{"formula": "Ge_Zn + H near the interface of amorphous Al2O3 on amorphous InGaZn4O7", "case": "2.3 Å into the amorphous InGaZn4O7 from interface 1", "xc": "hybrid DFT (HSE06)", "remark": "one site in one model; the glass itself may hold the carrier; includes a wider rearrangement of the stack; its depth differs with its charge; this method missed its lab check", "transition level above valence band of amorphous InGaZn4O7 (+3/+1) [eV]": 2.20}
{"formula": "an O vacancy near the interface of amorphous HfO2 on amorphous InGaZn4O7", "case": "0.2 Å into the amorphous HfO2 from interface 1, at a site bonded to 2 Hf + 1 Zn", "xc": "TASK", "remark": "one site in one model; one charge is only metastable; the defect moves or rebonds away from this site; a lower structure may be missing; the same calculation in HSE06 missed its lab check", "transition level above valence band of amorphous InGaZn4O7 (+2/0) [eV]": 4.06}